First-principles data

Within r2SCAN, a PdMoV2(110) slab in P4/mmm (8.7 Å slab) is found to have a workfunction of 4.6 eV. Within vdW-DF2, a (110) film of HgZnS2 (about 8 Å thick (on the ordered crystal's own axes), with Te for the outermost S) is found to have an ionization potential of 5.6 eV.